Within r2SCAN+U, CsYPuBr6 (P-31c) is found to have a Cs 5p orbital occupancy per atom of 6.0, a VBM-referenced center of mass of the occupied Cs 5p partial DOS of -10.40 eV, an Y 4d orbital occupancy per atom of 1.5, a VBM-referenced center of mass of the occupied Y 4d partial DOS of -5.44 eV, a Pu 6d orbital occupancy per atom of 1.0 and a VBM-referenced center of mass of the occupied Pu 6d partial DOS of -5.24 eV.
Within r2SCAN, cubic Au3 Sb4 Y3 (I-43d, #220) is found to have an electron DOS mass m_de of 0.50 mₑ, a conduction-band effective DOS at 300 K of 8.8e+18 per cm³, a gap to the next-higher conduction band of 0.00 eV, a hole effective mass m_h* of 1.1 mₑ, a hole DOS effective mass of 5.0 mₑ and an effective DOS N_v (T = 300 K) of 2.8e+20 per cm³.
Within r2SCAN, tetragonal Al3 Mn4 W1 (P4/mmm, #123) is found to have a net magnetic moment μ of 0.0 μ_B/atom.
Within r2SCAN, monoclinic N1 S2 Se1 Y4 (P2/m, #10) is found to have an atomic volume of 20 Å3/atom.
Within r2SCAN+rVV10, orthorhombic C3H10CdCl2O2S (Pna2_1, #33) is found to have a C44 of 6.6 GPa, a C55 of 6.7 GPa and a C66 of 6.1 GPa.
Within r2SCAN, orthorhombic Se5 Si1 Y7 (Cmcm, #63) is found to have an Y 4d orbital occupancy per atom of 2.1, a normalized first moment of the occupied Y 4d projected density of states about E_F of -2.97 eV, a Si 3p orbital occupancy per atom of 3.2, a normalized first moment of the occupied Si 3p projected density of states about E_F of -2.22 eV, a Se 4p orbital occupancy per atom of 4.6 and a normalized first moment of the occupied Se 4p projected density of states about E_F of -5.01 eV.
Ca2Co2Ir3B4 (Fmmm) was studied in r2SCAN, where its unscreened Drude plasma energy equals 3.27 eV, its smallest principal value of unscreened ħω_p equals 2.97 eV, its energy of the lowest plasmon mode equals 17.03 eV, its solar energy absorption of an opaque layer equals 48 %, its light transmittance τ_v of a 10 nm layer equals 28 % and its hyperbolic window width equals 0.00 eV.
orthorhombic Mo5 W1 (Cmmm, #65) was studied in r2SCAN, where its atomic volume equals 16 Å3/atom.
tetragonal As1 Cr1 O6 V1 (P4_2nm, #102) was studied in r2SCAN+U, where its ⟨μ_spin(Cr)⟩ including induced moments equals 3 Bohr magnetons and its ⟨μ_spin(V)⟩ including induced moments equals 1 Bohr magnetons.
Within r2SCAN, orthorhombic Al1 Ca1 Sn1 (Pnma, #62) is found to have a Ca 3d partial density of states at the Fermi level per eV per Ca atom of 0.40, an Al 3p partial density of states at the Fermi level per eV per Al atom of 0.31, a Sn 5s partial density of states at the Fermi level per eV per Sn atom of 0.053 and a Sn 5p partial density of states at the Fermi level per eV per Sn atom of 0.17.
orthorhombic Np1 O6 Pa1 Rb1 (Imma, #74) was studied in r2SCAN, where its formation energy relative to the convex hull equals 63 meV atom⁻¹, its cohesive energy equals 6.36 eV atom⁻¹, its crystallographic density D_x equals 6.15 g/cm^3 and its E_form (SOC) equals -3.237 eV atom⁻¹.
monoclinic Bi2 Li3 Se6 Tm1 (C2/m, #12) was studied in r2SCAN, where its heat of formation equals -1.2 eV atom⁻¹.
Within HSE06, monoclinic In2 Ni1 O8 Pu1 (C2/m, #12) is found to have a magnitude of the largest Pu magnetic moment within atomic spheres of 1.17 Bohr magnetons and a magnitude of the largest Ni magnetic moment within atomic spheres of 0.97 Bohr magnetons.
Within r2SCAN, tetragonal Rh1 Zn4 (I4/m, #87) is found to have a Rh 4d partial density of states at the Fermi level per eV per Rh atom of 0.48 and a Zn 3d partial density of states at the Fermi level per eV per Zn atom of 0.008.
Ca3AuAl3Si2 (P-62m) was studied in r2SCAN, where its small-sphere absorption in water over the 400–700 nm range equals 12 μm²/μm³ and its small-sphere absorption in water over the 700–1350 nm range equals 2.2 μm²/μm³.
orthorhombic Fe3 Ga1 V1 (Cmcm, #63) was studied in r2SCAN, where its worst-axis resistivity scaling figure of merit ρ_0 × λ equals 26.8 ×10⁻¹⁶ Ω m² and its charge-current spin polarization P_j equals 42 %.
Within r2SCAN, orthorhombic Nb1 Ni6 Sb1 (Pmm2, #25) is found to have a small-sphere absorption in water over the 400–700 nm range of 11 μm²/μm³ and a small-sphere absorption in water over the 700–1350 nm range of 4.0 μm²/μm³.
orthorhombic Se3 Sn1 Sr2 (Immm, #71) was studied in r2SCAN+rVV10, where its average partial charge on strontium by Bader partitioning equals 1.50 e, its average partial charge on tin by Bader partitioning equals 0.93 e and its average partial charge on selenium by Bader partitioning equals -1.31 e.
orthorhombic FeOF (iron oxyfluoride) (Pnma, #62) was studied in HSE06, where its theoretical band-gap energy equals 4.0 eV.
Within r2SCAN+rVV10, tetragonal Ag1 Cd1 Cs1 Te2 (I-4m2, #119) is found to have an effective hole mass parallel to the ab plane of 0.63 mₑ and a hole effective mass along the c axis of 12 mₑ.
Within r2SCAN, hexagonal Fe1 Sn2 Ta6 (P-62m, #189) is found to have a DOS(E_F) of 0.59 per eV per atom.
triclinic Cr2 Li3 O5 (P-1, #2) was studied in r2SCAN+U shifted to the HSE06 gap, where its refractive index (589 nm, 45° from c) equals 3.09, its 589 nm refractive index along an indicatrix axis inclined at 35° to b equals 2.13 and its principal refractive index at 589 nm (23° from a) equals 2.86.
Within r2SCAN, monoclinic B2S3 (boron sulfide) (Cc, #9) is found to have a theoretical volume deformation potential of the minimum direct band gap of -0.06 eV and a bulk modulus (K) of 83.2 GPa.
triclinic C16H15BrN2O (P-1, #2) was studied in r2SCAN+rVV10, where its Bader volume averaged over C sites equals 10.0 Å^3, its Bader volume averaged over H sites equals 6.3 Å^3, its Bader volume averaged over O sites equals 17.9 Å^3, its Bader volume averaged over N sites equals 12.3 Å^3 and its Bader volume averaged over Br sites equals 36.3 Å^3.